Computed values

crystal; system; theory; remark; ¹⁷O quadrupolar coupling constant C_Q [MHz]
amorphous InGaZnO4 generated with a cooling rate of 270 K/ps; "O atom (bonded to 2 In and 1 Ga; 2.94 Å from the defect) at interstitial H (charge +1; as a hydroxyl; nearest metals Ga at 2.3 Å, Ga at 2.5 Å, In at 3.2 Å, Ga at 3.4 Å and In at 3.5 Å)"; LAK on r2SCAN geometries; "such values missed their lab check; a learned potential made the glass; includes a lasting rearrangement of the glass"; 4.46